Simulation summary

Q: What does DD-PBE0 give for interstitial molecular O2 in low-density amorphous InGaZnO4 (ρ = 5.53 g/cm³) (sites beside voids, averaged) (remark: a learned potential made the glass; not checked against measurements, and a related check on crystals missed)?
A: The transition level below conduction band (0/-2) is 0.79 eV, the transition level below conduction band (0/-1) is 0.90 eV and the transition level below conduction band (-1/-2) is 0.68 eV.